Relaxed structures from a DFT study of Os on Ti's site at the top of the slip by 1/3[-12-10] on (10-10) in Ti (P63/mmc)

They can include metastable forms and reference structures, such as a clean host or a free molecule. Learned potentials proposed many of the starting structures, and made any amorphous part.

A guest at one site (OsTi143, net moment 0.1 μB), relaxed in r2SCAN with the slip held:
144
Lattice="5.8718 -9.2776 0 5.8718 9.2776 0 0.4404 0 23.0666" pbc="T T T"
Ti 5.87 -5.789 0.758
Ti 2.935 -1.154 0.767
Ti 5.871 -1.158 0.784
Ti 8.812 -1.154 0.78
Ti 2.935 3.473 0.767
Ti 5.871 3.478 0.784
Ti 8.812 3.473 0.78
Ti 5.87 8.108 0.758
Ti 7.338 -3.464 1.634
Ti 1.449 1.16 1.647
Ti 4.409 1.16 1.639
Ti 7.338 5.783 1.634
Ti 4.393 -3.486 1.651
Ti 7.356 1.16 1.656
Ti 10.299 1.16 1.655
Ti 4.393 5.805 1.651
Ti 4.414 -5.822 3.326
Ti 7.328 -5.766 3.277
Ti 1.457 -1.193 3.277
Ti 4.398 -1.165 3.312
Ti 7.347 -1.144 3.337
Ti 10.286 -1.137 3.326
Ti 4.398 3.484 3.312
Ti 7.347 3.464 3.337
Ti 2.912 1.16 4.133
Ti 2.917 -3.49 4.216
Ti 5.842 -3.482 4.195
Ti 8.789 -3.468 4.216
Ti 5.849 1.16 4.197
Ti 8.848 1.16 4.244
Ti 5.842 5.802 4.195
Ti 5.975 -8.118 4.27
Ti 5.869 -1.157 5.829
Ti 2.879 -1.108 5.83
Ti 2.879 3.427 5.83
Ti 5.869 3.477 5.829
Ti 5.897 -5.81 5.856
Ti 8.842 -1.135 5.876
Ti 8.842 3.454 5.876
Ti 5.897 8.13 5.856
Ti 7.243 -3.507 6.739
Ti 7.243 5.826 6.739
Ti 4.329 -3.449 6.759
Ti 4.379 1.16 6.787
Ti 7.282 1.16 6.762
Ti 4.329 5.768 6.759
Os 1.804 1.16 6.929
Ti 10.366 1.16 6.877
Ti 7.306 -5.854 8.273
Ti 7.346 -1.17 8.3
Ti 1.434 -1.104 8.273
Ti 7.346 3.49 8.3
Ti 4.406 -5.746 8.4
Ti 10.278 -1.212 8.4
Ti 4.429 -1.137 8.384
Ti 4.429 3.456 8.384
Ti 8.78 -3.52 9.311
Ti 2.909 -3.438 9.311
Ti 2.896 1.16 9.33
Ti 8.819 1.16 9.301
Ti 5.85 -8.118 9.443
Ti 5.904 -3.456 9.437
Ti 5.913 1.16 9.443
Ti 5.904 5.775 9.437
Ti 7.759 -5.811 10.943
Ti 7.756 -1.17 10.937
Ti 1.887 -1.147 10.943
Ti 7.756 3.489 10.937
Ti 4.862 -5.799 11.071
Ti 4.871 -1.162 11.062
Ti 10.734 -1.159 11.071
Ti 4.871 3.482 11.062
Ti 3.359 -3.476 12.001
Ti 9.231 -3.482 12.001
Ti 3.376 1.16 12.031
Ti 9.228 1.16 12.005
Ti 6.331 -8.118 12.067
Ti 6.321 -3.48 12.086
Ti 6.329 1.16 12.093
Ti 6.321 5.799 12.086
Ti 6.326 -5.802 13.634
Ti 3.367 -1.161 13.606
Ti 6.324 -1.159 13.636
Ti 9.232 -1.162 13.599
Ti 3.367 3.481 13.606
Ti 6.324 3.479 13.636
Ti 9.232 3.482 13.599
Ti 6.326 8.121 13.634
Ti 4.839 -3.481 14.534
Ti 4.841 1.16 14.544
Ti 10.709 1.16 14.527
Ti 4.839 5.8 14.534
Ti 7.783 -3.48 14.553
Ti 1.918 1.16 14.552
Ti 7.786 1.16 14.558
Ti 7.783 5.799 14.553
Ti 4.838 -5.8 16.175
Ti 7.786 -5.799 16.19
Ti 1.914 -1.16 16.19
Ti 4.841 -1.161 16.18
Ti 7.784 -1.161 16.192
Ti 10.71 -1.158 16.175
Ti 4.841 3.48 16.18
Ti 7.784 3.48 16.192
Ti 6.31 -8.118 17.063
Ti 3.379 -3.479 17.076
Ti 6.308 -3.48 17.066
Ti 9.251 -3.479 17.076
Ti 3.379 1.16 17.078
Ti 6.311 1.16 17.072
Ti 9.251 1.16 17.078
Ti 6.308 5.799 17.066
Ti 6.31 -5.798 18.741
Ti 3.378 -1.159 18.747
Ti 6.312 -1.161 18.746
Ti 9.25 -1.16 18.748
Ti 3.378 3.478 18.747
Ti 6.312 3.48 18.746
Ti 9.25 3.479 18.748
Ti 6.31 8.118 18.741
Ti 4.843 -3.478 19.616
Ti 7.78 -3.477 19.612
Ti 1.906 1.16 19.613
Ti 4.847 1.16 19.616
Ti 7.78 1.16 19.617
Ti 10.717 1.16 19.615
Ti 4.843 5.797 19.616
Ti 7.78 5.797 19.612
Ti 4.847 -5.799 21.294
Ti 7.779 -5.794 21.294
Ti 1.907 -1.164 21.294
Ti 4.843 -1.156 21.299
Ti 7.781 -1.158 21.3
Ti 10.718 -1.159 21.294
Ti 4.843 3.476 21.299
Ti 7.781 3.478 21.3
Ti 6.315 -8.118 22.163
Ti 3.378 -3.483 22.162
Ti 6.308 -3.472 22.155
Ti 9.249 -3.475 22.162
Ti 3.371 1.16 22.153
Ti 6.315 1.16 22.167
Ti 9.254 1.16 22.163
Ti 6.308 5.791 22.155

A guest at one site (OsTi143), relaxed in r2SCAN with the slip held:
144
Lattice="5.8718 -9.2776 0 5.8718 9.2776 0 0.4404 0 23.0666" pbc="T T T"
Ti 2.803 3.479 0.661
Ti 5.857 3.479 0.742
Ti 5.892 -5.799 0.842
Ti 8.832 -1.173 0.768
Ti 2.961 -1.147 0.768
Ti 5.897 -1.141 0.775
Ti 8.835 3.479 0.785
Ti 5.897 8.099 0.775
Ti 4.409 -3.466 1.642
Ti 10.281 1.146 1.642
Ti 4.387 1.197 1.619
Ti 7.343 1.172 1.631
Ti 4.387 5.762 1.619
Ti 7.343 5.786 1.631
Ti 7.348 -3.448 1.691
Ti 1.476 1.128 1.691
Ti 4.402 -5.799 3.316
Ti 7.363 -5.799 3.307
Ti 1.473 -1.174 3.328
Ti 10.282 -1.17 3.304
Ti 4.41 -1.15 3.304
Ti 7.345 -1.145 3.328
Ti 4.373 3.479 3.299
Ti 7.326 3.479 3.306
Ti 5.873 -8.114 4.213
Ti 2.939 -3.483 4.199
Ti 5.873 -3.483 4.213
Ti 8.81 -3.47 4.226
Ti 2.938 1.151 4.226
Ti 5.866 1.166 4.192
Ti 8.811 1.163 4.199
Ti 5.866 5.792 4.192
Ti 5.877 -5.799 5.848
Ti 2.942 -1.166 5.849
Ti 5.869 -1.154 5.839
Ti 8.814 -1.153 5.849
Ti 2.932 3.479 5.841
Ti 5.863 3.479 5.832
Ti 8.807 3.479 5.838
Ti 5.869 8.112 5.839
Ti 4.406 -3.483 6.774
Ti 7.339 -3.475 6.779
Ti 1.468 1.155 6.779
Ti 4.404 1.16 6.78
Ti 7.338 1.163 6.766
Ti 10.278 1.163 6.774
Ti 4.404 5.798 6.78
Ti 7.338 5.796 6.766
Ti 4.401 -5.799 8.35
Ti 7.341 -5.799 8.344
Ti 1.467 -1.164 8.341
Ti 4.407 -1.161 8.346
Ti 7.338 -1.156 8.341
Ti 10.279 -1.158 8.346
Ti 4.406 3.479 8.342
Ti 7.336 3.479 8.335
Ti 5.872 -8.117 9.39
Ti 2.932 -3.48 9.378
Ti 5.872 -3.48 9.39
Ti 8.808 -3.478 9.387
Ti 2.936 1.159 9.387
Ti 5.875 1.159 9.391
Ti 8.804 1.16 9.378
Ti 5.875 5.799 9.391
Ti 4.848 -5.799 11.018
Ti 7.782 -5.799 11.013
Ti 1.907 -1.163 11.006
Ti 4.845 -1.16 11.015
Ti 7.778 -1.157 11.006
Ti 10.717 -1.159 11.015
Ti 4.842 3.479 11.01
Ti 7.778 3.479 11.003
Ti 3.376 -3.479 12.046
Ti 9.248 1.159 12.046
Ti 6.316 -8.118 12.054
Ti 6.316 -3.479 12.054
Ti 9.247 -3.479 12.053
Ti 3.376 1.16 12.053
Ti 6.309 1.161 12.056
Ti 6.309 5.797 12.056
Ti 6.311 -5.799 13.624
Ti 3.374 -1.157 13.621
Ti 6.315 -1.162 13.623
Ti 9.246 -1.162 13.621
Ti 3.381 3.479 13.623
Ti 6.31 3.479 13.627
Ti 9.246 3.479 13.619
Ti 6.315 8.12 13.623
Ti 4.841 -3.473 14.548
Ti 7.78 1.161 14.549
Ti 10.712 1.154 14.548
Ti 7.78 5.797 14.549
Ti 7.783 -3.485 14.556
Ti 1.911 1.166 14.556
Ti 4.846 1.158 14.557
Ti 4.846 5.8 14.557
Ti 4.848 -5.799 16.175
Ti 7.785 -5.799 16.212
Ti 1.91 -1.167 16.181
Ti 4.844 -1.154 16.2
Ti 7.782 -1.153 16.181
Ti 10.716 -1.166 16.2
Ti 4.835 3.479 16.198
Ti 7.777 3.479 16.192
Ti 6.316 -8.122 17.066
Ti 3.384 -3.482 17.081
Ti 6.316 -3.475 17.066
Ti 9.234 -3.478 17.081
Ti 3.362 1.159 17.081
Ti 6.315 1.165 17.082
Ti 9.256 1.163 17.081
Ti 6.315 5.794 17.082
Ti 6.276 -5.799 18.716
Ti 6.329 -1.186 18.746
Ti 6.329 8.145 18.746
Ti 3.372 -1.162 18.752
Ti 9.244 -1.158 18.752
Ti 3.418 3.479 18.777
Ti 6.299 3.479 18.779
Ti 9.231 3.479 18.759
Ti 4.827 -3.495 19.623
Ti 4.864 1.109 19.597
Ti 7.772 1.155 19.613
Ti 10.699 1.176 19.623
Ti 4.864 5.849 19.597
Ti 7.772 5.803 19.613
Ti 7.786 -3.521 19.659
Ti 1.914 1.202 19.659
Os 7.441 -5.799 21.062
Ti 4.799 3.479 21.235
Ti 4.893 -5.799 21.3
Ti 4.919 -1.188 21.32
Ti 7.852 -1.185 21.307
Ti 1.98 -1.134 21.307
Ti 10.791 -1.132 21.32
Ti 7.823 3.479 21.301
Ti 9.21 -3.493 22.109
Ti 3.338 1.174 22.109
Ti 6.283 1.178 22.14
Ti 6.283 5.78 22.14
Ti 6.38 -8.085 22.193
Ti 3.376 -3.482 22.174
Ti 6.38 -3.512 22.193
Ti 9.248 1.163 22.174

A guest at one site (OsTi143, net moment 2 μB), relaxed in r2SCAN with the slip held:
144
Lattice="5.8718 -9.2776 0 5.8718 9.2776 0 0.4404 0 23.0666" pbc="T T T"
Ti 5.868 -5.799 0.786
Ti 2.935 -1.158 0.78
Ti 5.877 -1.16 0.783
Ti 8.807 -1.161 0.78
Ti 2.938 3.479 0.787
Ti 5.865 3.479 0.787
Ti 8.808 3.479 0.782
Ti 5.877 8.119 0.783
Ti 4.404 -3.473 1.655
Ti 7.342 -3.487 1.659
Ti 1.47 1.168 1.659
Ti 4.402 1.158 1.658
Ti 7.34 1.161 1.652
Ti 10.276 1.154 1.655
Ti 4.402 5.8 1.658
Ti 7.34 5.797 1.652
Ti 4.397 -5.799 3.315
Ti 1.48 -1.159 3.319
Ti 4.41 -1.151 3.336
Ti 7.352 -1.161 3.319
Ti 10.282 -1.169 3.336
Ti 4.39 3.479 3.333
Ti 7.333 3.479 3.33
Ti 7.331 -5.799 3.353
Ti 5.87 -8.115 4.211
Ti 2.942 -3.475 4.216
Ti 5.87 -3.483 4.211
Ti 8.797 -3.491 4.231
Ti 2.925 1.172 4.231
Ti 5.878 1.163 4.214
Ti 8.814 1.155 4.216
Ti 5.878 5.795 4.214
Ti 5.832 -5.799 5.846
Ti 5.912 -1.189 5.847
Ti 8.77 3.479 5.845
Ti 5.912 8.147 5.847
Ti 2.95 -1.156 5.86
Ti 8.822 -1.163 5.86
Ti 2.947 3.479 5.926
Ti 5.83 3.479 5.878
Ti 4.387 -3.493 6.794
Ti 7.345 -3.544 6.837
Ti 4.429 1.121 6.767
Ti 1.473 1.225 6.837
Ti 7.327 1.156 6.766
Ti 10.259 1.174 6.794
Ti 4.429 5.837 6.767
Ti 7.327 5.802 6.766
Os 6.874 -5.799 8.291
Ti 7.477 -1.177 8.31
Ti 1.605 -1.142 8.31
Ti 4.297 3.479 8.347
Ti 7.328 3.479 8.338
Ti 4.366 -5.799 8.371
Ti 4.578 -1.185 8.368
Ti 10.45 -1.134 8.368
Ti 8.815 -3.444 9.278
Ti 2.943 1.125 9.278
Ti 5.912 -8.023 9.438
Ti 5.912 -3.574 9.438
Ti 2.916 -3.485 9.359
Ti 5.845 1.203 9.4
Ti 8.788 1.166 9.359
Ti 5.845 5.755 9.4
Ti 7.757 -5.799 10.77
Ti 1.874 -1.156 10.966
Ti 7.745 -1.163 10.966
Ti 10.71 -1.186 11.026
Ti 4.838 -1.133 11.026
Ti 7.802 3.479 10.994
Ti 4.876 -5.799 11.052
Ti 4.894 3.479 11.057
Ti 3.381 -3.477 12.03
Ti 9.218 -3.514 11.974
Ti 3.346 1.195 11.974
Ti 9.253 1.157 12.03
Ti 6.32 -8.109 12.082
Ti 6.32 -3.488 12.082
Ti 6.33 1.165 12.06
Ti 6.33 5.793 12.06
Ti 6.339 -5.799 13.621
Ti 6.313 -1.156 13.611
Ti 9.239 -1.174 13.577
Ti 3.367 -1.146 13.577
Ti 3.348 3.479 13.593
Ti 6.327 3.479 13.641
Ti 9.252 3.479 13.614
Ti 6.313 8.114 13.611
Ti 4.842 -3.481 14.546
Ti 7.784 -3.476 14.546
Ti 1.912 1.157 14.546
Ti 4.836 1.169 14.521
Ti 7.787 1.159 14.549
Ti 10.713 1.162 14.546
Ti 4.836 5.79 14.521
Ti 7.787 5.799 14.549
Ti 4.848 -5.799 16.187
Ti 7.784 -5.799 16.185
Ti 1.912 -1.16 16.18
Ti 4.837 -1.153 16.166
Ti 7.784 -1.16 16.18
Ti 10.709 -1.166 16.166
Ti 4.835 3.479 16.177
Ti 7.788 3.479 16.19
Ti 6.311 -8.122 17.073
Ti 3.379 -3.479 17.078
Ti 6.311 -3.475 17.073
Ti 9.25 -3.479 17.076
Ti 3.378 1.16 17.076
Ti 6.31 1.162 17.062
Ti 9.251 1.159 17.078
Ti 6.31 5.797 17.062
Ti 6.313 -5.799 18.747
Ti 3.377 -1.159 18.745
Ti 6.31 -1.157 18.741
Ti 9.249 -1.16 18.745
Ti 3.376 3.479 18.749
Ti 6.31 3.479 18.744
Ti 6.31 8.115 18.741
Ti 9.25 3.479 18.752
Ti 4.846 -3.478 19.621
Ti 7.78 -3.479 19.619
Ti 1.908 1.159 19.619
Ti 4.844 1.16 19.619
Ti 7.779 1.161 19.617
Ti 10.718 1.159 19.621
Ti 4.844 5.799 19.619
Ti 7.779 5.797 19.617
Ti 4.845 -5.799 21.303
Ti 7.779 -5.799 21.305
Ti 1.908 -1.161 21.298
Ti 4.845 -1.159 21.302
Ti 7.78 -1.159 21.298
Ti 10.717 -1.161 21.302
Ti 4.844 3.479 21.301
Ti 7.778 3.479 21.304
Ti 6.313 -8.118 22.169
Ti 3.377 -3.478 22.165
Ti 6.313 -3.479 22.169
Ti 9.248 -3.481 22.168
Ti 3.376 1.161 22.168
Ti 6.311 1.16 22.168
Ti 9.248 1.159 22.165
Ti 6.311 5.798 22.168

A guest at one site (OsTi143, net moment 1 μB), relaxed in r2SCAN with the slip held:
144
Lattice="5.8718 -9.2776 0 5.8718 9.2776 0 0.4404 0 23.0666" pbc="T T T"
Ti 5.871 -5.805 0.804
Ti 5.879 -1.168 0.788
Ti 8.802 -1.171 0.777
Ti 2.936 -1.15 0.805
Ti 2.936 3.469 0.805
Ti 5.879 3.487 0.788
Ti 8.802 3.49 0.777
Ti 5.871 8.125 0.804
Ti 10.243 1.16 1.643
Ti 4.4 -3.473 1.651
Ti 7.341 -3.494 1.673
Ti 1.471 1.16 1.65
Ti 4.433 1.16 1.651
Ti 7.346 1.16 1.653
Ti 4.4 5.792 1.651
Ti 7.341 5.813 1.673
Ti 4.38 -5.784 3.321
Ti 4.42 -1.16 3.342
Ti 7.347 -1.164 3.337
Ti 10.252 -1.174 3.321
Ti 4.42 3.479 3.342
Ti 7.347 3.483 3.337
Ti 7.339 -5.823 3.366
Ti 1.468 -1.135 3.366
Ti 5.833 -8.118 4.143
Ti 5.865 -3.493 4.212
Ti 8.808 -3.512 4.231
Ti 2.936 -3.447 4.231
Ti 2.958 1.16 4.173
Ti 5.887 1.16 4.23
Ti 8.824 1.16 4.243
Ti 5.865 5.812 4.212
Ti 8.813 -1.17 5.848
Ti 8.813 3.49 5.848
Ti 5.86 -5.852 5.886
Ti 5.875 -1.168 5.855
Ti 2.939 -1.101 5.947
Ti 2.939 3.42 5.947
Ti 5.875 3.488 5.855
Ti 5.86 8.172 5.886
Os 1.443 1.16 6.228
Ti 4.407 -3.462 6.778
Ti 7.311 -3.517 6.758
Ti 4.481 1.16 6.819
Ti 7.345 1.16 6.787
Ti 4.407 5.781 6.778
Ti 7.311 5.836 6.758
Ti 10.267 1.16 6.882
Ti 7.297 -5.808 8.245
Ti 1.425 -1.15 8.245
Ti 7.359 -1.147 8.309
Ti 7.359 3.466 8.309
Ti 4.363 -5.738 8.392
Ti 4.469 -1.155 8.439
Ti 10.235 -1.221 8.392
Ti 4.469 3.474 8.439
Ti 2.823 1.16 9.068
Ti 5.897 -8.118 9.319
Ti 8.769 -3.537 9.297
Ti 2.897 -3.421 9.297
Ti 8.836 1.16 9.391
Ti 5.915 -3.479 9.456
Ti 5.922 1.16 9.504
Ti 5.915 5.798 9.456
Ti 7.752 -5.865 10.859
Ti 7.749 -1.188 10.941
Ti 1.881 -1.093 10.859
Ti 7.749 3.508 10.941
Ti 4.85 -5.805 11.052
Ti 4.897 -1.162 11.125
Ti 10.722 -1.153 11.052
Ti 4.897 3.481 11.125
Ti 3.392 1.16 11.909
Ti 6.303 -8.118 12.029
Ti 3.357 -3.465 11.993
Ti 9.229 -3.493 11.993
Ti 6.335 -3.502 12.096
Ti 6.345 1.16 12.131
Ti 9.203 1.16 12.063
Ti 6.335 5.821 12.096
Ti 6.321 -5.812 13.621
Ti 9.229 -1.175 13.605
Ti 3.357 -1.139 13.586
Ti 3.357 3.459 13.586
Ti 9.229 3.495 13.605
Ti 6.321 8.132 13.621
Ti 6.341 -1.166 13.657
Ti 6.341 3.485 13.657
Ti 4.839 -3.471 14.528
Ti 1.915 1.16 14.52
Ti 4.837 1.16 14.527
Ti 10.705 1.16 14.53
Ti 4.839 5.791 14.528
Ti 7.787 -3.492 14.56
Ti 7.789 1.16 14.59
Ti 7.787 5.811 14.56
Ti 4.838 -5.796 16.174
Ti 7.785 -5.81 16.187
Ti 4.838 -1.158 16.18
Ti 7.788 -1.167 16.206
Ti 10.71 -1.162 16.174
Ti 1.913 -1.148 16.187
Ti 4.838 3.478 16.18
Ti 7.788 3.487 16.206
Ti 6.307 -8.118 17.065
Ti 3.38 -3.474 17.084
Ti 6.309 -3.482 17.071
Ti 9.252 -3.484 17.084
Ti 3.38 1.16 17.077
Ti 6.307 1.16 17.074
Ti 9.254 1.16 17.092
Ti 6.309 5.801 17.071
Ti 6.31 -5.801 18.749
Ti 6.31 8.12 18.749
Ti 3.377 -1.156 18.756
Ti 6.309 -1.162 18.751
Ti 9.253 -1.163 18.757
Ti 3.377 3.476 18.756
Ti 6.309 3.481 18.751
Ti 9.253 3.483 18.757
Ti 4.846 -3.477 19.627
Ti 7.779 -3.483 19.624
Ti 1.907 1.16 19.617
Ti 4.846 1.16 19.628
Ti 7.78 1.16 19.619
Ti 10.717 1.16 19.628
Ti 4.846 5.796 19.627
Ti 7.779 5.802 19.624
Ti 4.845 -5.795 21.312
Ti 7.779 -5.804 21.311
Ti 1.907 -1.154 21.311
Ti 4.846 -1.162 21.314
Ti 7.779 -1.163 21.303
Ti 10.716 -1.163 21.312
Ti 4.846 3.481 21.314
Ti 7.779 3.482 21.303
Ti 6.309 -8.118 22.169
Ti 3.371 -3.471 22.173
Ti 6.316 -3.484 22.177
Ti 9.243 -3.488 22.173
Ti 3.38 1.16 22.166
Ti 6.315 1.16 22.172
Ti 9.246 1.16 22.166
Ti 6.316 5.804 22.177

A guest at one site (OsTi143, net moment 0.1 μB), relaxed in r2SCAN with the slip held:
144
Lattice="5.8718 -9.2776 0 5.8718 9.2776 0 0.4404 0 23.0666" pbc="T T T"
Ti 5.818 -5.799 0.727
Ti 8.808 -1.194 0.741
Ti 2.936 -1.126 0.741
Ti 5.926 3.479 0.727
Ti 5.872 -1.16 0.778
Ti 8.808 3.479 0.768
Ti 5.872 8.118 0.778
Os 2.935 3.479 1.229
Ti 4.398 -3.464 1.634
Ti 7.354 -3.534 1.556
Ti 7.345 1.145 1.634
Ti 10.27 1.145 1.634
Ti 1.482 1.214 1.557
Ti 4.39 1.215 1.555
Ti 4.39 5.744 1.556
Ti 7.345 5.813 1.634
Ti 4.402 -5.798 3.285
Ti 7.326 -5.798 3.334
Ti 7.346 -1.187 3.289
Ti 10.269 -1.188 3.29
Ti 1.474 -1.133 3.289
Ti 4.397 -1.131 3.289
Ti 4.418 3.479 3.333
Ti 7.341 3.479 3.285
Ti 5.855 -8.124 4.169
Ti 2.936 -3.474 4.183
Ti 5.855 -3.473 4.169
Ti 8.807 -3.503 4.164
Ti 2.935 1.184 4.163
Ti 5.889 1.154 4.171
Ti 8.808 1.155 4.183
Ti 5.888 5.804 4.17
Ti 5.848 -5.799 5.822
Ti 5.873 -1.16 5.822
Ti 8.808 -1.172 5.811
Ti 2.936 -1.147 5.812
Ti 2.936 3.479 5.828
Ti 5.895 3.479 5.826
Ti 8.807 3.479 5.828
Ti 5.872 8.118 5.822
Ti 7.338 -3.485 6.735
Ti 1.466 1.166 6.735
Ti 4.406 1.167 6.737
Ti 4.406 5.792 6.737
Ti 4.401 -3.471 6.756
Ti 7.344 1.154 6.759
Ti 10.272 1.152 6.756
Ti 7.344 5.805 6.759
Ti 4.401 -5.799 8.322
Ti 7.334 -5.799 8.328
Ti 1.471 -1.154 8.322
Ti 4.403 -1.151 8.321
Ti 7.343 -1.166 8.321
Ti 10.274 -1.169 8.32
Ti 4.407 3.479 8.333
Ti 7.342 3.479 8.33
Ti 5.871 -8.121 9.362
Ti 2.941 -3.475 9.378
Ti 5.872 -3.476 9.364
Ti 8.805 -3.485 9.363
Ti 2.932 1.165 9.362
Ti 5.872 1.158 9.371
Ti 8.813 1.157 9.378
Ti 5.871 5.8 9.37
Ti 4.84 -5.799 10.991
Ti 7.783 -5.799 10.997
Ti 1.908 -1.154 10.996
Ti 4.843 -1.161 10.994
Ti 7.779 -1.166 10.995
Ti 10.714 -1.159 10.992
Ti 4.849 3.479 11.002
Ti 7.781 3.479 11.001
Ti 6.311 -8.118 12.039
Ti 3.374 -3.479 12.047
Ti 6.311 -3.479 12.04
Ti 9.25 -3.481 12.042
Ti 3.379 1.162 12.042
Ti 6.313 1.158 12.046
Ti 9.245 1.16 12.047
Ti 6.312 5.801 12.044
Ti 6.312 -5.799 13.613
Ti 3.376 -1.157 13.612
Ti 6.312 -1.161 13.615
Ti 9.248 -1.163 13.612
Ti 3.377 3.479 13.623
Ti 6.313 3.479 13.616
Ti 9.248 3.479 13.621
Ti 6.311 8.118 13.614
Ti 4.846 -3.477 14.545
Ti 1.908 1.163 14.55
Ti 7.777 1.159 14.548
Ti 10.718 1.159 14.545
Ti 7.778 5.8 14.547
Ti 7.78 -3.482 14.55
Ti 4.844 1.164 14.553
Ti 4.844 5.795 14.553
Ti 4.851 -5.799 16.19
Ti 7.778 -5.799 16.202
Ti 1.911 -1.161 16.187
Ti 4.841 -1.161 16.187
Ti 7.783 -1.159 16.187
Ti 10.713 -1.158 16.187
Ti 4.847 3.479 16.204
Ti 7.773 3.479 16.191
Ti 6.319 -8.12 17.081
Ti 3.376 -3.478 17.068
Ti 6.319 -3.477 17.081
Ti 9.248 -3.497 17.084
Ti 3.376 1.178 17.084
Ti 6.305 1.157 17.082
Ti 9.248 1.159 17.068
Ti 6.305 5.802 17.082
Ti 9.248 -1.189 18.734
Ti 3.376 -1.13 18.734
Ti 6.304 -5.799 18.768
Ti 6.312 -1.16 18.769
Ti 3.376 3.479 18.803
Ti 6.32 3.479 18.768
Ti 9.248 3.479 18.75
Ti 6.312 8.118 18.769
Ti 4.827 -3.462 19.595
Ti 7.777 -3.517 19.646
Ti 7.798 1.142 19.595
Ti 10.699 1.142 19.595
Ti 1.905 1.197 19.646
Ti 4.848 1.197 19.645
Ti 4.848 5.761 19.646
Ti 7.798 5.816 19.595
Ti 4.867 -5.798 21.266
Ti 7.804 -1.176 21.29
Ti 10.692 -1.176 21.291
Ti 1.932 -1.143 21.29
Ti 4.821 -1.143 21.291
Ti 7.758 3.479 21.267
Ti 7.796 -5.798 21.477
Ti 4.829 3.479 21.477
Ti 6.266 -8.15 22.124
Ti 3.376 -3.495 22.14
Ti 6.266 -3.446 22.124
Ti 6.359 1.127 22.124
Ti 9.248 1.176 22.14
Ti 6.358 5.831 22.124
Ti 9.248 -3.492 22.196
Ti 3.375 1.172 22.196
